NaCl-type PZr | r²SCAN | signed spin polarisation of the current (majority +, minority −): 0.00 % | lowest intraband plasma frequency over all polarization directions: 6.72 eV | free-carrier plasma frequency along the direction where it is highest: 6.72 eV | resistivity–mean free path product: 9.5 10⁻¹⁶ Ω m² | product of bulk resistivity and mean free path along the most favourable axis: 9.5 10⁻¹⁶ Ω m² | (ρλ)_max (worst axis): 9.5 10⁻¹⁶ Ω m²
hexagonal Ta3Te4 (P63/m, hexagonal) | r2SCAN+rVV10 | signed spin polarisation of the current (majority +, minority −): 0.00 % | RMS Fermi velocity v_F,rms: 2.94 10⁵ m/s | lowest intraband plasma frequency over all polarization directions: 0.63 eV | resistivity–mean free path product: 40.9 10⁻¹⁶ Ω m² | product of bulk resistivity and mean free path along the most favourable axis: 15.0 10⁻¹⁶ Ω m² | (ρλ)_max (worst axis): 306.5 10⁻¹⁶ Ω m²
trigonal SbSn2 (P-3m1, trigonal) | r2SCAN+rVV10 | signed spin polarisation of the current (majority +, minority −): 0.00 % | RMS Fermi velocity v_F,rms: 13.07 10⁵ m/s | lowest intraband plasma frequency over all polarization directions: 8.64 eV | resistivity–mean free path product: 8.8 10⁻¹⁶ Ω m² | product of bulk resistivity and mean free path along the most favourable axis: 8.3 10⁻¹⁶ Ω m² | (ρλ)_max (worst axis): 9.0 10⁻¹⁶ Ω m²
cubic GeLiZn2 (Fm-3m, cubic) | r²SCAN | signed spin polarisation of the current (majority +, minority −): 0.00 % | lowest intraband plasma frequency over all polarization directions: 8.07 eV | free-carrier plasma frequency along the direction where it is highest: 8.07 eV | resistivity–mean free path product: 8.3 10⁻¹⁶ Ω m² | product of bulk resistivity and mean free path along the most favourable axis: 8.3 10⁻¹⁶ Ω m² | (ρλ)_max (worst axis): 8.3 10⁻¹⁶ Ω m²
CSnV2 MAX phase | r²SCAN | signed spin polarisation of the current (majority +, minority −): 0.00 % | lowest intraband plasma frequency over all polarization directions: 3.67 eV | free-carrier plasma frequency along the direction where it is highest: 5.04 eV | resistivity–mean free path product: 11.1 10⁻¹⁶ Ω m² | product of bulk resistivity and mean free path along the most favourable axis: 9.1 10⁻¹⁶ Ω m² | (ρλ)_max (worst axis): 20.2 10⁻¹⁶ Ω m²
orthorhombic Nb3Se2Te6W (Imm2, orthorhombic) | r²SCAN | signed spin polarisation of the current (majority +, minority −): 0.00 % | lowest intraband plasma frequency over all polarization directions: 0.57 eV | free-carrier plasma frequency along the direction where it is highest: 3.04 eV | resistivity–mean free path product: 28.1 10⁻¹⁶ Ω m² | product of bulk resistivity and mean free path along the most favourable axis: 15.0 10⁻¹⁶ Ω m² | (ρλ)_max (worst axis): 340.0 10⁻¹⁶ Ω m²
hexagonal Ge3VY (P63/mmc, hexagonal) | r²SCAN | signed spin polarisation of the current (majority +, minority −): 0.00 % | lowest intraband plasma frequency over all polarization directions: 0.62 eV | free-carrier plasma frequency along the direction where it is highest: 1.00 eV | resistivity–mean free path product: 134.0 10⁻¹⁶ Ω m² | product of bulk resistivity and mean free path along the most favourable axis: 112.9 10⁻¹⁶ Ω m² | (ρλ)_max (worst axis): 214.3 10⁻¹⁶ Ω m²
trigonal AuCdHg (P3m1, trigonal) | r2SCAN+rVV10 | signed spin polarisation of the current (majority +, minority −): 0.00 % | RMS Fermi velocity v_F,rms: 12.33 10⁵ m/s | lowest intraband plasma frequency over all polarization directions: 7.56 eV | resistivity–mean free path product: 10.2 10⁻¹⁶ Ω m² | product of bulk resistivity and mean free path along the most favourable axis: 9.2 10⁻¹⁶ Ω m² | (ρλ)_max (worst axis): 10.8 10⁻¹⁶ Ω m²
HgZn2 (Cmcm) | r2SCAN+rVV10 | signed spin polarisation of the current (majority +, minority −): 0.00 % | RMS Fermi velocity v_F,rms: 13.97 10⁵ m/s | lowest intraband plasma frequency over all polarization directions: 7.25 eV | resistivity–mean free path product: 12.8 10⁻¹⁶ Ω m² | product of bulk resistivity and mean free path along the most favourable axis: 12.4 10⁻¹⁶ Ω m² | (ρλ)_max (worst axis): 13.4 10⁻¹⁶ Ω m²
tetragonal AsGa2Ge (P-4m2, tetragonal) | r²SCAN | signed spin polarisation of the current (majority +, minority −): 0.00 % | lowest intraband plasma frequency over all polarization directions: 3.01 eV | free-carrier plasma frequency along the direction where it is highest: 5.00 eV | resistivity–mean free path product: 21.4 10⁻¹⁶ Ω m² | product of bulk resistivity and mean free path along the most favourable axis: 17.3 10⁻¹⁶ Ω m² | (ρλ)_max (worst axis): 40.9 10⁻¹⁶ Ω m²
orthorhombic LiSb2Th (Pbcm, orthorhombic) | r²SCAN | signed spin polarisation of the current (majority +, minority −): 0.00 % | lowest intraband plasma frequency over all polarization directions: 0.94 eV | maximum plasma frequency (r2SCAN): 5.20 eV | resistivity–mean free path product: 40.7 10⁻¹⁶ Ω m² | product of bulk resistivity and mean free path along the most favourable axis: 17.6 10⁻¹⁶ Ω m² | (ρλ)_max (worst axis): 159.6 10⁻¹⁶ Ω m²
orthorhombic NiSTe (Pnma, orthorhombic) | r²SCAN | signed spin polarisation of the current (majority +, minority −): 0.00 % | lowest intraband plasma frequency over all polarization directions: 2.25 eV | free-carrier plasma frequency along the direction where it is highest: 3.59 eV | resistivity–mean free path product: 21.4 10⁻¹⁶ Ω m² | product of bulk resistivity and mean free path along the most favourable axis: 14.1 10⁻¹⁶ Ω m² | (ρλ)_max (worst axis): 32.9 10⁻¹⁶ Ω m²